Simulation summary

Task: estimate the r2SCAN+SOC result for the (100) surface of Zr2Ta2WC5 (C2/m) (13.8 Å film).
Answer: electronic density of states near the Fermi level (within about 0.2 eV) 0.277 states/eV per atom

Task: estimate the PBEsol+DMFT result for Ba4ScNb3O12 (Im-3m).
Answer: largest long-lived d-shell local moment in the paramagnetic state 0.279 μB and maximum instantaneous local moment of a d shell 1.438 μB

Q: What does GAM give for an yttrium dopant on a titanium site in NiAs-type TiSe (1 in 18)?
A: The energy of substitution is -0.42 eV.

Task: estimate the HSE06 result for antifluorite Mg2Ge (Fm-3m).
Answer: computed widest gap in the density of states around EF 0.513 eV and computed HOMO-LUMO gap 0.513 eV
When it is measured, the band gap is 0.53 eV (300 K, indirect).

Q: What does r2SCAN give for RhCo5Pt2 (I4/mmm)?
A: The lattice parameter a is 5.339 Å and the lattice parameter c is 7.137 Å.

Task: estimate the r2SCAN result for a phosphorus dopant on a selenium site (next to 4 Mo) in Chevrel-phase NaMo6Se8 (1 in 16).
Answer: electronic density of states near the Fermi level (within about 0.4 eV) 0.453 states/eV per atom

Task: estimate the r2SCAN result for Ba4Ga (I4/m).
Answer: cell volume per atom 51.0 A^3/atom

Q: What does r2SCAN give for a (100)-oriented slab of LaPtAuSi2 (about 11 Å thick (on the ordered crystal's own axes), with Zn for the outermost Au)?
A: The electronic density of states near the Fermi level (within about 0.2 eV) is 0.420 states/eV per atom.

Task: estimate the PBEsol result for MgNi5P2 (Immm).
Answer: electronic density of states near the Fermi level (within about 0.4 eV) 0.557 states/eV per atom

Q: What does r2SCAN+SOC give for a cadmium dopant on an aluminum site in CoAl2 (P4/mmm) (1 in 16)?
A: The electronic density of states near the Fermi level (within about 0.4 eV) is 0.392 states/eV per atom.

Q: What does r2SCAN give for Zr3MoN6 (Cmc21)?
A: The cell volume per atom is 12.4 A^3/atom.

Task: estimate the r2SCAN result for a neutral oxygen-site vacancy (site 1 of 2) in RuAgBi2O6 (R3) (30-atom cell).
Answer: average outward displacement of the defect's nearest neighbors 0.077 Å and largest displacement of a host atom 0.255 Å

Task: estimate the r2SCAN result for Ta7Mo (Cmmm).
Answer: lattice parameter a 6.576 Å, b-axis length 13.16 Å and lattice parameter c 3.268 Å

Q: What does r2SCAN give for the (110) surface of Tl2GeF6 (Fm-3m) (12.0 Å film)?
A: The computed minimum vertical band gap is 5.311 eV.

Task: estimate the r2SCAN+SOC result for BaGa3Al4 (P4/mmm) (remark: doubtful).
Answer: electronic density of states near the Fermi level (within about 0.4 eV) 0.234 states/eV per atom

Q: What does PET-MAD-S 1.6+D3(BJ) (machine-learned potential) give for Mg2ZnS2Te (Cmc21)?
A: The cell volume per atom is 24.3 A^3/atom.